Task: estimate the r²SCAN+rVV10 result for the etch step PF3(g) → F (on 2 Hf) + PF2 (on 1 Hf and 1 O), with the surface's Hf-O parted (PF3 breaking its P-F bond) on HfO2(001) (monoclinic phase, bare surface) (surface area of 1.06 nm² per cell) (remark: the surface is metastable, as it has a lower form).
Answer: Bader charge of the reacting Hf atom at the transition state 2.71 e, Bader charge of the reacting O atom at the transition state -1.32 e, Bader charge of the reacting P atom at the transition state 2.28 e and Bader charge of the reacting F atom at the transition state -0.80 e